Crystal & System & Method & Remark & Result \\
\hline
unsupported (0001)-oriented slab of 6 cation layers from the P-3m1 hexagonal polymorph of La2O3 & 1 Sc on La sites per 53 Å² surface cell, in the first cation layer, 2×2 supercell, bare, hkl referred to 3.9 × 3.9 × 6.1 Å & LDA on r2SCAN+rVV10 geometries & the same calculation in r2SCAN+rVV10 missed its lab check; includes a lasting rearrangement of the host & Sc dopant segregation energy from the center of the film (negative favors segregation) -0.137 eV per Sc \\
the aqueous reaction S(O)2(OH)(OOH) + H16OSi10 (SMILES O[SiH]1[SiH]2[SiH2][SiH]3[SiH2][SiH]([SiH2]2)[SiH2][SiH]1[SiH2]3) → H2SO4 + H16O2Si10 (SMILES O[SiH]1O[SiH]2[SiH2][SiH]3[SiH2][SiH]([SiH2]2)[SiH2][SiH]1[SiH2]3) & undissociated molecules at 1 mol/L in pure water, no explicit solvent & ωB97M-V/SMD//B3LYP-D4 & checked against only a few measurements & ΔrG(25 °C) -521.5 kJ mol⁻¹; electronic reaction energy -527.3 kJ mol⁻¹ \\
Au_1 on Pd(100) & - & r2SCAN+rVV10 & this method missed its lab check on metal adatoms; the slab's magnetism may be an artefact & energy of adsorption from the free atom (negative for stable adsorption) -3.702 eV \\
tetragonal perovskite barium titanate & interstitial K & DD-RSH-CAM & the perfect host is probably unstable at 0 K; a lower state may be missing; this method missed its lab check & maximum stable charge state, q_max 1 e; lowest stable charge state q 0.00 e \\